Relaxed structures from a DFT study of the reaction O3* → O2* + O* on Ru(10-15) precovered with 0.6 cymene per nm²

They can include metastable forms and reference structures, such as a clean host or a free molecule. Learned potentials proposed many of the starting structures, and made any amorphous part.

A slab (C10H14Ru100), relaxed in rev-vdW-DF2 with the first 50 atoms held:
124
Lattice="14.2115 0 0 -6.4626 11.9131 0 0 0 25" pbc="T T F"
Ru 7.378 0.919 6
Ru 6.086 3.301 6
Ru 4.793 5.684 6
Ru 3.501 8.067 6
Ru 2.208 10.449 6
Ru 0.273 0.148 6.134
Ru -1.02 2.53 6.134
Ru -2.312 4.913 6.134
Ru -3.605 7.296 6.134
Ru -4.897 9.678 6.134
Ru 4.793 1.058 6.803
Ru 3.501 3.441 6.803
Ru 2.208 5.824 6.803
Ru 0.916 8.206 6.803
Ru -0.377 10.589 6.803
Ru 11.899 0.287 6.937
Ru 10.607 2.67 6.937
Ru 9.314 5.053 6.937
Ru 8.022 7.435 6.937
Ru 6.729 9.818 6.937
Ru 2.208 1.198 7.607
Ru 0.916 3.581 7.607
Ru -0.377 5.963 7.607
Ru -1.669 8.346 7.607
Ru -2.962 10.729 7.607
Ru 9.314 0.427 7.741
Ru 8.022 2.81 7.741
Ru 6.729 5.192 7.741
Ru 5.437 7.575 7.741
Ru 4.144 9.957 7.741
Ru -0.377 1.338 8.411
Ru -1.669 3.72 8.411
Ru -2.962 6.103 8.411
Ru -4.254 8.485 8.411
Ru -5.547 10.868 8.411
Ru 6.729 0.567 8.544
Ru 5.437 2.949 8.544
Ru 4.144 5.332 8.544
Ru 2.852 7.714 8.544
Ru 1.559 10.097 8.544
Ru 11.25 1.477 9.214
Ru 9.957 3.86 9.214
Ru 8.665 6.242 9.214
Ru 7.372 8.625 9.214
Ru 6.08 11.008 9.214
Ru 4.144 0.706 9.348
Ru 2.852 3.089 9.348
Ru 1.559 5.471 9.348
Ru 0.267 7.854 9.348
Ru -1.026 10.237 9.348
Ru 8.677 1.624 10.012
Ru 7.385 4.005 10.012
Ru 6.088 6.384 10.008
Ru 4.793 8.768 10.008
Ru 3.499 11.153 10.007
Ru 1.567 0.854 10.12
Ru 0.277 3.229 10.12
Ru -1.013 5.617 10.109
Ru -2.31 8.001 10.121
Ru -3.6 10.377 10.122
Ru 6.078 1.757 10.795
Ru 4.786 4.143 10.796
Ru 3.492 6.522 10.798
Ru 2.2 8.905 10.799
Ru 0.911 11.287 10.796
Ru 11.874 3.364 10.934
Ru 10.587 5.736 10.934
Ru 13.174 0.969 10.954
Ru 9.291 8.134 10.952
Ru 8.015 10.514 10.958
Ru 3.48 1.893 11.643
Ru -1.691 11.417 11.647
Ru 10.588 1.115 11.739
Ru 2.179 4.269 11.651
Ru 8 5.884 11.739
Ru 0.892 6.652 11.65
Ru 6.709 8.254 11.71
Ru -0.402 9.03 11.651
Ru 5.409 10.653 11.711
Ru 9.292 3.498 11.752
Ru 0.86 2.043 12.33
Ru -0.42 4.407 12.328
Ru -1.708 6.781 12.328
Ru -2.988 9.146 12.331
Ru -4.249 11.578 12.319
Ru 7.972 1.24 12.471
Ru 6.678 3.627 12.471
Ru 5.384 6.001 12.47
Ru 4.088 8.39 12.474
Ru 2.796 10.775 12.471
Ru 12.577 2.243 13.084
Ru 11.293 4.584 13.088
Ru 10.025 6.938 13.083
Ru 5.501 1.439 13.234
Ru 4.194 3.811 13.234
Ru 2.899 6.19 13.236
Ru 1.602 8.584 13.237
Ru 8.711 9.336 13.162
Ru 0.31 10.965 13.233
Ru 7.39 11.727 13.16
H 3.058 0.289 14.285
H 4.708 9.287 14.693
H 5.682 7.833 15.1
H 1.787 2.182 15.193
C 6.772 9.697 15.182
C 6.692 11.123 15.188
C 5.525 8.895 15.335
C 8.037 9.058 15.253
C -4.971 9.847 15.271
C -5.045 11.278 15.294
C -6.32 11.909 15.317
C 2.687 0.186 15.354
H 5.723 11.582 15.394
H 8.073 7.998 15.517
H -4.035 9.363 15.544
H 0.064 1.037 15.626
H -2.306 10.483 15.604
C 2.479 1.619 15.841
H 3.441 2.155 15.82
H 4.71 0.167 16.121
C -2.627 11.411 16.1
H 5.159 8.974 16.375
H 2.096 1.641 16.874
H -2.909 11.18 17.139
